{"compound": "ordered Ge0.25Si0.75", "space_group": "P-6m2", "system": "-1% (0001) biaxial strain", "method": "DFT-PBEsol", "calculated Eg [eV]": 0.24}
{"compound": "Cu3ZnO4", "space_group": "P-43m", "method": "DFT-r2SCAN", "calculated Eg [eV]": 0.00}